At the MACE-MPA-0 (machine-learned potential) level, Co3Pd2Ni3 [Pm] (-2% biaxial strain in the (001) plane) shows an energy relative to the unstrained cell of 12.64 meV/atom and a mean in-plane stress, positive in tension of -8.744 GPa. According to PET-OMat-S (machine-learned potential), FeNiN [P4/mmm] ((001) plane strained biaxially by +1%) has an energy relative to the unstrained cell of 2.524 meV/atom and a mean in-plane stress, positive in tension of 4.204 GPa. According to r²SCAN, a sheet of Si3C5 (-1.6% biaxial strain in its plane) has an energy relative to the unstrained cell of 10.75 meV/atom and a mean in-plane stress, positive in tension of -5.181 N/m. At the LAK level, MoWO$_{6}$ [P4mm] (under biaxial strain of +2.25% in the (001) plane, other dimensions fixed) shows an energy relative to the unstrained cell of 19.58 meV/atom and a mean in-plane stress, positive in tension of 9.890 GPa. According to rigid-ion Morse (force field), GeSi$_{3}$O$_{8}$ [C2] ((100) plane strained biaxially by -1.6%) has an energy relative to the unstrained cell of 0.669 meV/atom and a mean in-plane stress, positive in tension of -0.491 GPa. At the SevenNet-l3i5+D3(BJ) (machine-learned potential) level, MoSTe [P$\bar{3}$m1] ((0001) plane strained biaxially by -0.8%) shows an energy relative to the unstrained cell of 1.263 meV/atom and a mean in-plane stress, positive in tension of -1.237 GPa. At the PET-MAD-S 1.6 (machine-learned potential) level, BaNi$_{2}$PAs [I4mm] ((001) plane strained biaxially by +1%) shows an energy relative to the unstrained cell of 1.234 meV/atom and a mean in-plane stress, positive in tension of 1.021 GPa. At the Stillinger-Weber (force field) level, Cd2SSe [P3m1] (+1.5% uniaxial strain along [11-20]) shows an energy relative to the unstrained cell of 1.654 meV/atom and a uniaxial stress, positive in tension of 1.316 GPa. According to rigid-ion Morse (force field), MgZnSiO4 [Imma] (-2.4% uniaxial strain along [010]) has an energy relative to the unstrained cell of 4.832 meV/atom and a uniaxial stress, positive in tension of -6.889 GPa. At the GGA-PBEsol level, ZnHfO3 [R3c] (+1.5% shear strain between [11-20] and [0001]) shows an energy relative to the unstrained cell of 0.640 meV/atom and a shear stress of 1.196 GPa. At the PET-OMAD-S (machine-learned potential) level, silicon carbide (SiC) [I$\bar{4}$m2] ((001) plane strained biaxially by -2%) shows an energy relative to the unstrained cell of 3.982 meV/atom and a mean in-plane stress, positive in tension of -4.432 GPa. At the AM05 level, tetragonal PbTiO3 [P4mm] (+2.4% uniaxial strain along [110]) shows an energy relative to the unstrained cell of 3.312 meV/atom and a uniaxial stress, positive in tension of 3.252 GPa. At the PET-OMat-S (machine-learned potential) level, Nb3Sb [Pm-3n] (+0.8% uniaxial strain along [001]) shows an energy relative to the unstrained cell of 0.532 meV/atom and a uniaxial stress, positive in tension of 1.172 GPa. According to MACE-MPA-0 (machine-learned potential), a 2D form of tungsten disulfide (WS$_{2}$) (uniaxial strain ε$_{xx}$ = +0.5%, x ∥ shortest lattice vector) has an energy relative to the unstrained cell of 0.321 meV/atom and a uniaxial stress, positive in tension of 0.697 N/m. According to SevenNet-l3i5 (machine-learned potential), HZO (HfZrO$_{4}$) [Cmmm] ((001) plane strained biaxially by -1%) has an energy relative to the unstrained cell of 2.665 meV/atom and a mean in-plane stress, positive in tension of -3.304 GPa. At the SevenNet-0 (machine-learned potential) level, In$_{3}$Ga$_{2}$P$_{3}$As$_{2}$ [Imm2] ((010) plane strained biaxially by -0.75%) shows an energy relative to the unstrained cell of 0.870 meV/atom and a mean in-plane stress, positive in tension of -0.739 GPa.